RPBE predicts that S at the Σ3 (111)[1-10] symmetric tilt grain boundary of bcc Mo (one impurity atom per 0.69 nm²) (remark: the same calculation in r2SCAN missed its lab check) has a lowest segregation energy, referenced to a substitutional site in bulk Mo (negative values favour segregation) of -2.00 eV.